Simulation summary

Formula, Symmetry, System, Theory, Calculated band gap [eV]
YCl, -, "sheet, -1.2% biaxial strain in its plane", PBEsol, 0.00
Ag₃AsSe₃, R3c, under 1.5 GPa, r2SCAN, 0.86